## silver copper indium telluride Ag₃CuIn₄Te₈ in P4̄, As_Te (next to 1 Ag, 1 Cu and 2 In), 1-in-16 replacement
PET-OMat-S (machine-learned potential) results
substitution energy E_sub: 0.79 eV

## Pt₃TeS₄Se, I_S (site 1 of 2) in a sheet, 1-in-16 replacement
r2SCAN+SOC results
remark: doubtful: it includes the strain energy of another functional's geometry
substitution energy E_sub: 0.86 eV